First-principles data

amorphous InGaZnO4 of low density (4.75 g/cm³), O atom (bonded to 2 In and 2 Zn; 3.93 Å from the defect) at an O vacancy (charge 0; the missing O was bonded to 3 In; nearest metals In at 1.8 Å, In at 1.9 Å, In at 2.3 Å, Ga at 3.2 Å and Zn at 3.6 Å) by r2SCAN (remark: not checked against measurements; a learned potential made the glass; with the core hole its sign may differ) -> O 1s XPS binding energy shift (initial-state approximation) referenced to the mean of all O sites in the defect-free film -0.25 eV, initial-state contribution to the O 1s binding energy shift, referenced to the same atom with no defect present -0.06 eV